* Ni3Fe6Ru2Ir (Cmmm): DFT-PBEsol density 10.78 g/cm³, mean distance to the nearest neighbour 2.437 Å, lattice constant a 4.223 Å, lattice constant b 12.67 Å, lattice constant c 5.214 Å, mean distance from Ru to its 10 nearest neighbours 2.550 Å
* AlIn3TeSe3 (P3m1): PBE+D3(BJ) lattice constant a 4.015 Å, lattice constant c 16.63 Å, density 5.262 g/cm³, mean distance to the nearest neighbour 2.640 Å, mean distance from Al to its 4 nearest neighbours 2.562 Å
* CuAg2Ir6Co3 (Pm): DFT-r2SCAN magnetic moment 0.71 μB/atom
* (110)-oriented Al4CuAu surface (Cmme), 4.4 Å thick film: DFT (LDA) work function 4.69 eV
* NiCoIrSi6 (I4mm): SevenNet-l3i5 (machine-learned potential) volume 13.8 Å³/atom
* RuSnSr2O6 (I4/m): DFT-PBE (remark: not the ground state) density 6.177 g/cm³, mean distance to the nearest neighbour 2.133 Å, lattice constant a 5.676 Å, lattice constant c 8.195 Å, mean distance from Ru to its 6 nearest neighbours 2.020 Å, mean distance from Sn to its 6 nearest neighbours 2.089 Å
* MoGeSi (I4mm): DFT-r2SCAN density of states within about 0.4 eV of the Fermi level 0.147 states/eV per atom
* L10 NiZn (P4/mmm), (110) surface, 3.8 Å film: PET-OMat-S (machine-learned potential) surface energy 1.50 J/m2
* copper aluminum selenide (CuAlSe2) (Amm2), freestanding sheet, thickness of 2 layers: LDA+SOC density of states within about 0.2 eV of the Fermi level 0.199 states/eV per atom
* (010)-oriented Pt3Sc2Si2 surface (Pbam), 4.3 Å thick film: DFT-r2SCAN mean distance to the nearest neighbour 2.516 Å, distance between the film's outermost nuclei 2.810 Å, shortest distance between two atoms 2.395 Å
* SnCaLi (P-6m2), Li-site Ni (3-fold site), on 1 of 12 sublattice sites: DFT-r2SCAN density of states within about 0.4 eV of the Fermi level 0.479 states/eV per atom
* ZnMgGe2O6 (R3): DFT (LDA) (remark: doubtful: it includes the strain energy of another functional's geometry) formation energy -2.17 eV/atom
* CoTiSi (P-62m): DFT-PBEsol lattice constant a 5.966 Å, lattice constant c 3.685 Å
* (100)-oriented tetragonal hafnium(IV) oxide surface, 10.8 Å thick film: DFT (LDA) electron affinity 2.45 eV [experiment: HfO2 (phase not stated): electron affinity 2.5 eV]
* rucklidgeite (Bi2PbTe4), freestanding sheet, 1 monolayer: DFT (LDA) electron affinity 4.59 eV
* ZrTiO4, (100) film, about 8 Å thick: rSCAN electron affinity 3.92 eV